DFT results

| compound | symmetry | case | functional | electron-phonon coupling λ |
|---|---|---|---|---|
| Ti5ON4 | R-3m | spin-orbit: if heavy | linear response in r2SCAN | 1.29 |
| TiMgScB6 | P6mm | - | linear response in r2SCAN | 0.25 |
| Mo3Tc2Si3 | I4/m | spin-orbit: if heavy | linear response in r2SCAN | 1.17 |
| Nb6C5N | C2/m | - | linear response in r2SCAN | 0.98 |